Task: estimate the r²SCAN+rVV10//rev-vdW-DF2 result for CHC on Ru(0001) with 3.9 preadsorbed CO per nm² (1.02 nm² cell) (remark: the same calculation in rev-vdW-DF2 missed its lab check on clean surfaces).
Answer: formation energy (against CH4(g) and H2(g)) 2.11 eV and change in adsorption energy from the clean surface (positive if weaker) 0.12 eV